| crystal | space group | functional | remark | E_form [eV/atom] |
|---|---|---|---|---|
| Hf₃Si₄N₇ | Immm | DFT (PBE) | - | -0.5 |
| MoSeTe | R3m | PBE+D3(BJ) | - | -0.5 |
| AgCuAl2 | P3m1 | SevenNet-0 (machine-learned potential) | - | 0.0 |
| MnMoH | P3m1 | DFT (PBEsol) | - | 0.0 |
| ordered Mg₀.₅Zn₀.₅Br₂ | P2/m | PBEsol+D3 | - | -1.5 |
| Ge₂N₂O | Cmc2₁ | DFT-LDA | doubtful: it includes the strain energy of another functional's geometry | -0.8 |
| ScSbSeTe₂ | P2₁/m | PBE+D3(BJ) | - | -0.8 |
| InGa2AlP4 | Cm | revPBE | doubtful: it includes the strain energy of another functional's geometry | -0.4 |
| Ba2Bi2O5 | P21/c | DFT (PBE) | - | -1.9 |
| BaMnPbBi | Imm2 | PET-OMat-S (machine-learned potential) | doubtful: it relaxed to a cell whose proportions differ from the given one's by over 8% | -0.2 |
| YInO₃ | R32 | DFT (PBE) | - | -2.5 |
| Y2CoIn8 | P4/mmm | DFT (PBE) | - | -0.3 |